bare silicon (100) with p(2×2) dimer buckling, one impact of a neutral 50 eV Kr atom, 0° off normal, aimed 0.1 Å from the uppermost Si, initial line of flight 0.10 Å from top Si and 1.82 Å from Si at depth 1.4 Å, T_sub = 0 K, depth w.r.t. the uppermost host atom (+ below, − above)
functional: r2SCAN molecular dynamics
remark: the slab is thin for this impact; one trajectory, not a mean
depth z of the projectile 1.2 fs into the simulation: -3.87 Å
depth z of the projectile 7.3 fs into the simulation: -3.22 Å
depth z of the projectile 13.4 fs into the simulation: -2.57 Å
depth z of the projectile 19.5 fs into the simulation: -1.92 Å
depth z of the projectile 26.2 fs into the simulation: -1.28 Å
depth z of the projectile 27.6 fs into the simulation: -1.17 Å

rearranged form of bare β-Si3N4(0001), one impact of a neutral 15 eV Ar atom, incident along the normal, aimed at a point 0.1 Å from the highest Si atom, on a line that passes 0.10 Å from Si 0.6 Å below the top and 1.66 Å from N at the top, slab at 0 K, depths below the host's highest atom, negative above it
functional: r2SCAN molecular dynamics
remark: one trajectory, not a mean
depth z of the projectile 68 fs into the simulation: -1.40 Å
depth z of the projectile 87.8 fs into the simulation: -2.03 Å
depth z of the projectile 106.7 fs into the simulation: -2.64 Å
depth z of the projectile 125.1 fs into the simulation: -3.23 Å

clean (-111) surface of monoclinic HfO2, one impact of a neutral 50 eV Kr atom, θ = 0° from the surface normal, impact parameter b = 0.80 Å (O, depth 1.2 Å) and 1.59 Å (Hf, depth 1.2 Å), T_slab = 0 K, depth = 0 at the topmost host atom, negative above
functional: r2SCAN molecular dynamics
remark: one trajectory, not a mean
depth z of the projectile 35.7 fs into the simulation: 0.40 Å
depth z of the projectile 42.8 fs into the simulation: 0.81 Å
depth z of the projectile 141.3 fs into the simulation: 2.61 Å
depth z of the projectile 263.6 fs into the simulation: 1.36 Å
depth z of the projectile 372.1 fs into the simulation: -0.39 Å
depth z of the projectile 492.1 fs into the simulation: -2.93 Å